When La2Si2Te (R-3m) is calculated with PBEsol, the ρ_calc is 6.023 g cm⁻³, the mean nearest-neighbour (NN) spacing is 2.866 Å, the lattice parameter a is 4.188 Å, the lattice constant c is 25.13 Å and the average distance from the Si site to its 3 nearest neighbors is 2.421 Å.
We ran PBEsol on TiVMoCo (#216) and found that its elastic stiffness constant C44 is 80.20 GPa, its Drude ħω_p (rms average over x, y and z) is 3.228 eV, its direction-averaged ρλ is 17.28 10⁻¹⁶ Ω m², its Poisson's ratio (Voigt–Reuss–Hill average) is 0.300, its speed of sound (longitudinal, polycrystalline) is 6.624 km s⁻¹ and its vt (polycrystal) is 3.541 km s⁻¹.
We ran PET-MAD-S 1.6 (machine-learned potential) on Ag6AsPS8 (Pm) and found that its vt (polycrystal) is 1.726 km s⁻¹ and its θD from elastic constants is 207.2 K.
When Hg2MgSe2Te (I-4m2) is calculated with r²SCAN, the volume is 30.3 Å3/atom.